First-principles data

aqueous reduction reaction [Ni(NH3)6]³⁺ + e⁻ ⟶ [Ni(NH3)6]²⁺ by r2SCAN-D4/SMD//B3LYP-D4 with 12 explicit outer waters (remark: the method's mean absolute error on like measurements is 0.30 V) → standard reduction potential vs SHE 0.88 V